## polar orthorhombic (Pca21) HfO2 with La on 6.25% of the cation sites and compensating vacancies on 1.56% of the O sites, (111) film at -1% biaxial strain, one quasi-random Hf30La2O63 cell, uniform polarization reversal with oxygen crossing the cation planes, through Pbcm
HSE06 on r2SCAN+rVV10 geometries results
remark: not checked against measurements
energy barrier to polarisation reversal, ΔEb: 173.0 meV per formula unit

## gaseous FeI2(CO)4, name: tetracarbonyldiiodoiron
G0W0@ωB97X-D3(BJ)//ωB97X-D3(BJ) results
remark: not checked against measurements
binding energy of occupied level 1, counted from the highest, with levels of like energy grouped: 8.8 eV
binding energy of occupied level 2, counted from the highest, with levels of like energy grouped: 9.3 eV
binding energy of occupied level 3, counted from the highest, with levels of like energy grouped: 10.2 eV
binding energy of occupied level 4, counted from the highest, with levels of like energy grouped: 10.6 eV
binding energy of occupied level 5, counted from the highest, with levels of like energy grouped: 10.8 eV
binding energy of occupied level 6, counted from the highest, with levels of like energy grouped: 15.7 eV

## monoclinic HfO2 [P21/c], F on O's site next to In on Hf's site, charge -2, on the O site with 3 Hf at 2.04 to 2.14 Å, atom: F with 3 Hf at 2.09 to 2.51 Å and 5 O at 2.25 to 2.54 Å, part of the defect
PBEsol ΔSCF on r2SCAN geometries results
remark: such values missed their lab check, which had only other elements
F 1s core-level shift with respect to F_O in the +1 charge state: -2.22 eV

## CuCl2(001) facet, reaction Cu* + 2 Cl* + Hdmae(g) → Cu vacancy + CuCl(dmae)(g) + HCl(g) (dmae = 2-dimethylaminoethoxide) at a top Cu atom (originally bonded to 4 Cl), 1.67 nm^2 surface supercell
HSE06-D3(BJ)//r2SCAN+rVV10 results
remark: r2SCAN+rVV10 missed its lab check on which materials etch; a lower magnetic state may exist; its electronic state is in doubt
overall reaction energy per atom removed: 3.45 eV